compound	symmetry	functional	remark	formation energy from the elements [eV per atom]
ordered Hg0.4Zn0.6S0.6Te0.4	R3m	HSE06	doubtful: it includes the strain energy of another functional's geometry	-0.52
vanadium niobium antimonide V2NbSb	Ama2	TM	doubtful: it includes the strain energy of another functional's geometry	-0.33
Ba-Pt-Tl-Sn compound BaPtTlSn2	Imm2	r2SCAN	-	-0.63
ordered PbHgSe1.5Te0.5	R3m	revTPSS	doubtful: it includes the strain energy of another functional's geometry	-0.16